Simulation summary

Compound, System, Functional, Remark, Result
non-crystalline SiCN hydrogenated to 39 at.% H (cell formula Si36N22C28H54), "reaction Si-C + HF → Si-F + H-C of one molecule with one Si-C bond, one reaction site chosen for a low transition state (1.92 Å bond, attacked Si with 2 N and 2 C nearest neighbors, leaving C with 1 H and 3 Si at 93°, 102° and 146° to the bond), evaluated in the pre-reaction complex", r²SCAN+rVV10, the glass is a bond-switching model, d(Si–C) between the attacked and leaving atoms 1.95 Å; distance between the attacked Si and the F of the molecule 3.17 Å; separation of the migrating hydrogen from the molecule-derived fluorine 0.96 Å; C···H distance (leaving atom to transferred atom) 1.93 Å
porous low-k organosilicate glass (SiCOH) with two methyl groups per three Si atoms (simulated as Si27C18O45H54), "reaction Si-CH3 + NH3 → Si-NH2 + CH4 of one molecule with one Si-CH3 bond, one reaction site chosen for a low transition state (1.84 Å bond, attacked Si with 3 O and 1 C nearest neighbors, leaving C with 3 H and 1 Si at 109°, 112° and 112° to the bond), evaluated in the pre-reaction complex", r²SCAN+rVV10, the glass is a bond-switching model, d(Si–C) between the attacked and leaving atoms 1.84 Å; distance between the attacked Si and the N of the molecule 4.03 Å; separation of the migrating hydrogen from the molecule-derived nitrogen 1.02 Å; C···H distance (leaving atom to transferred atom) 4.62 Å